Q: What does transition-state theory on optB88-vdW//r2SCAN+rVV10 give for SiH4 adsorbed on Si(100)-(2×1) with H-Si-Si-H surface dimers (one H per dimer atom) (1.18 nm² periodic slab model) (remark: not checked against measurements)?
A: The log10 k_des (k_des in s⁻¹) for desorption of the intact molecule at 150 °C is 11.9, the log10 k_des (k_des in s⁻¹) for desorption of the intact molecule at 250 °C is 12.3, the log10 k_des (k_des in s⁻¹) for desorption of the intact molecule at 350 °C is 12.6 and the log10 k_des (k_des in s⁻¹) for desorption of the intact molecule at 450 °C is 12.7.

Task: estimate the r2SCAN+rVV10 on rescaled rev-vdW-DF2 geometries result for B in place of one Si atom 5.4 Å below the Si-terminated C49-TiSi2(021) surface (axes a < c < b) (remark: the same calculation in rev-vdW-DF2 missed its lab check on pure metals; the real surface would probably be partly covered by its own adatoms).
Answer: ΔE_sub (B from BH3(g) − 3/2 H2(g), Si to Si(s)) -0.56 eV

Task: estimate the transition-state theory on rev-vdW-DF2//r2SCAN+rVV10 result for the reaction Hf(MeCp)2Me(OMe) → C14H19HfO* + H* (by C-H scission; Hf(MeCp)2Me(OMe) = methoxo(methyl)bis(methylcyclopentadienyl)hafnium) at a full inhibitor layer of ethanol (bound by EtOH → C2H5O* + ½ H2; 5.7 per nm²), less one molecule per cell, on bare Ru(0001) (1.57 nm² cell, gas at 10 Pa) (remark: not checked against measurements; an unconfirmed saddle; assumes that the H is carried off; the inhibitors move aside, over an unknown barrier; with estimated vibrations).
Answer: log10 of the net rate per site in s⁻¹ at 150 °C, ignoring competing reactions -7.2, log10 of the net rate per site in s⁻¹ at 250 °C, ignoring competing reactions -6.7 and log10 of the net rate per site in s⁻¹ at 350 °C, ignoring competing reactions -6.3

Task: estimate the DFT-r2SCAN result for Re on Ir's site at the intrinsic stacking fault on (111) in Ir (Fm-3m) (remark: not checked against measurements).
Answer: segregation energy at the site closest to the fault plane (negative = bound) -0.205 eV

Q: What does B2GP-PLYP-D3(BJ)//ωB97X-D3(BJ) give for gaseous RuCp(dmpd) (name: (cyclopentadienyl)(2,4-dimethylpentadienyl)ruthenium) (remark: not checked against measurements; the ion is at best metastable)?
A: The adiabatic electron affinity (rearranged anion) is -0.63 eV and the vertical detachment energy (VDE) of the structurally rearranged anion is 1.23 eV.

Task: estimate the PBE0-D3(BJ) result for the gas-phase reaction SnH2Me2 → SnHMe2 + H.
Answer: R(Sn-H_LG) in the reactant, LG = leaving group 1.717 Å, total bond order to the leaving ligand (Wiberg-Mayer analysis) 0.93, relaxed force constant (1/compliance constant) of the scissile bond 212 N/m, net Bader charge on the leaving group in the reactant -0.37 e and vertical bond dissociation energy, electronic energy only 323 kJ mol⁻¹

Q: What does DFT-r2SCAN give for the Σ15 (5-12)[11-2] symmetric tilt grain boundary in fluorite CoSi2 (remark: a lower structure may exist)?
A: The shortest Co–Co interatomic distance is 2.60 Å, the smallest distance between an cobalt atom and any silicon atom is 2.13 Å and the shortest Si–Si interatomic distance is 2.26 Å.

Task: estimate the DFT-PBEsol result for polar orthorhombic (Pca21) Hf0.5Zr0.5O2 with In on 3.12% of the cation sites and Ta on 3.12% of the cation sites (stress-free, one quasi-random Hf15Zr15InTaO64 cell, uniform polarization reversal with the polar and spacer layers swapping roles) (remark: not checked against measurements; another path to the same state is lower).
Answer: polarisation switching barrier 86.3 meV per formula unit

Q: What does PBEsol ΔSCF on r2SCAN+rVV10 geometries give for a Cl atom (bonded to Mo) of intact adsorbed MoO2Cl2 on clean MgO(100) surface (adsorption density 0.71 nm⁻²) (remark: not checked against measurements; a bond of the surface opens; less sure, as electrons probably drifted into a level that the hole pulls down)?
A: The Cl 2p3/2 core-electron binding energy shift (ΔCEBE) relative to Cl bound to Mo in an isolated MoO2Cl2 molecule is -3.36 eV.

Q: What does LAK on r2SCAN geometries give for an O atom (bonded to 3 In and 1 Zn; 3.40 Å from the defect) at interstitial H (charge -1; as a hydroxyl; nearest metals Zn at 2.3 Å, Zn at 2.5 Å, Zn at 2.6 Å, In at 2.7 Å and Zn at 3.0 Å) in amorphous InZnO_x (In/Zn = 1/3) (remark: such values missed their lab check; a learned potential made the glass; it may ionize in a larger cell; metals trap two of the electrons, and in HSE06 such forms are almost never as stable as charge +1)?
A: The ¹⁷O QCC (C_Q) is 3.13 MHz.

Task: estimate the r2SCAN-D4/SMD//B3LYP-D4 with no outer waters result for the aqueous equilibrium [TeO(HO2)(OH)4]⁻ + H2O2 ⇌ [TeO(HO2)2(OH)3]⁻ + H2O (ligand, in any protonation state: peroxide) (remark: not checked against measurements, and ωB97M-V/SMD's mean absolute error on binding constants is 8.1 log units).
Answer: log10 equilibrium constant (25 °C) 1.1

Q: What does RPBE on rescaled rev-vdW-DF2 geometries give for the Si-terminated (112) slab of tetragonal MoSi2 with P substituted at one Si site 4.4 Å below the surface (remark: the same calculation in rev-vdW-DF2 missed its lab check on pure metals)?
A: The ΔE_sub (P from PH3(g) − 3/2 H2(g), Si to Si(s)) is 0.22 eV.